First-principles data

- HfZr3TiN5 (space group R3m), C substituting for N (site 1 of 5), 20% C: r²SCAN a-axis lattice constant 3.214 Å, c-axis length 39.12 Å, average nearest-neighbor distance at the 6-coordinate dopant site 2.284 Å, ΔV/V (per-atom volumes) 1.625 %
- SeO2 (space group Pmc2_1): PBE+D3(BJ) a-axis lattice constant 5.154 Å, lattice parameter b 4.552 Å, c-axis length 7.542 Å